Compound & Symmetry & Case & Theory & Remark & Result \\
\hline
ordered Hf$_{0.5}$Zr$_{0.5}$O$_{2}$ & Cmmm, No. 65 & point defect $\mathrm{Cu_{Zr}}$ & HSE06 & - & nearest-neighbour Cu–O distance, charge state +3 1.84 Å; Δr(Cu) from the lattice site, q = +3 0.38 Å; nearest-neighbour Cu–O distance, charge state +2 1.86 Å; Δr(Cu) from the lattice site, q = +2 0.37 Å; nearest-neighbour Cu–O distance, charge state 0 1.95 Å; Δr(Cu) from the lattice site, q = 0 0.11 Å \\
one oxygen atom introduced into the amorphous TiB$_{2}$ structure & - & in one cell, at the highest saddle of the easiest endless path, with nearby atoms B 1.45, Ti 1.95, Ti 2.06, Ti 2.43 Å away, without zero-point energy & RPBE on rescaled r²SCAN geometries & not checked against measurements; the glass itself settled at a site, which makes this unsure; the glass itself settled at a saddle, which makes this unsure; a most stable site has a host atom moved to another place, and a lower one may have been missed; an unconverged hop may be higher; a lower path may have been missed; for H in metallic glasses such barriers are mostly above the measured ones; a learned potential made the glass & activation barrier for diffusion 4.37 eV \\
amorphous SiO2 with 1.4 free OH per nm² & - & etch step (*O)3SiF + HF(g) + NH3(g) → (*O)2SiF2 + *OH + NH3(g) (HF breaking the Si-O back bond, with NH3 as the proton's relay), at the Si that starts bonded to F at 1.58, O at 1.62, O at 1.64 and O at 1.66 Å, whose 1.66 Å bond breaks, 1.45 nm² cell & r²SCAN+rVV10 & not checked against measurements; one patch of a glass that a learned potential made; one site of one small amorphous model; the surface is metastable, as it has a lower form & simultaneous adsorption energy of both reactant molecules (below zero when bound) -1.41 eV; ΔE on going from isolated reactants to isolated products at the preferred site among those tested -2.01 eV; final-state energy relative to the separated reactants (products still adsorbed) -2.57 eV \\
amorphous In-Ga-Zn-O (In:Ga:Zn = 1:4:1) & - & In atom (neighbours O at 2.03, 2.05, 2.07 and 2.07 Å; nearest metal Ga at 3.15 Å; 4.77 Å from the defect) at an O vacancy (charge +1; the missing O was bonded to 3 Ga; nearest metals Ga at 1.8 Å, Ga at 2.1 Å, Ga at 3.0 Å, Zn at 3.1 Å and Ga at 3.5 Å) & LAK on r²SCAN geometries & a learned potential made the glass; this form is never the stable one in HSE06 & N$_{s}$↑ − N$_{s}$↓ in the atom's PAW sphere 0.006 electrons; p-electron spin moment of the atom within its PAW sphere 0.003 electrons; d component of the site-projected spin magnetisation (PAW sphere) 0.000 electrons \\
hydroxylated h-La$_{2}$O$_{3}$(0001) with 10.0 OH nm⁻² & - & adsorbed product of the step OH* + H2S → SH* + H2O, coverage 0.83 per nm² & r²SCAN on r²SCAN+rVV10 geometries & one of several forms of this termination; the surface is metastable, as it has a lower form; the product may have lower forms & change in vacuum level on adsorption (after minus before) 0.40 eV \\
hydroxylated m-HfO$_{2}$(001) slab with 7.6 bridge-bonded OH per nm² of surface & - & B atom (in B2H6; bonded to 3 H, and to O of the surface) of reacted B2H6 (rearranged), coverage 0.95 per nm² & PBEsol ΔSCF on r²SCAN+rVV10 geometries & not checked against measurements; other products may be lower & B 1s binding energy shift relative to B bonded to 4 H and B in gas-phase B$_{2}$H$_{6}$ -1.92 eV \\
SiI$_{2}$CH$_{3}$(ads) → SiICH$_{3}$(ads) + I(ads) on clean Si-terminated ZrSi$_{2}$(021), axes c < a < b & - & - & rev-vdW-DF2 & - & r(Si···I) of the scissile bond in the transition structure 2.91 Å; modulus of the imaginary harmonic frequency of the transition structure on a rigid slab 138 cm-1; Q$_{ads}$^TS (Bader, net) -0.46 e; ΔZPE‡ (forward) -0.02 eV \\
the gas-phase protolysis Ru(CH2CHCH2)2(cod) + HI → Ru(CH2CHCH2)(cod)I + CH3CHCH2 & - & cod: 1,5-cyclooctadiene & transition-state theory with Eckart tunneling on PBE0-D3(BJ)//ωB97X-D3(BJ) & the same calculation in ωB97M-V missed its lab check on rates & common logarithm of the high-pressure limiting rate coefficient in cm³ molecule⁻¹ s⁻¹ at 100 °C -17.3; common logarithm of the high-pressure limiting rate coefficient in cm³ molecule⁻¹ s⁻¹ at 200 °C -16.5; common logarithm of the high-pressure limiting rate coefficient in cm³ molecule⁻¹ s⁻¹ at 300 °C -16.0; common logarithm of the high-pressure limiting rate coefficient in cm³ molecule⁻¹ s⁻¹ at 400 °C -15.6 \\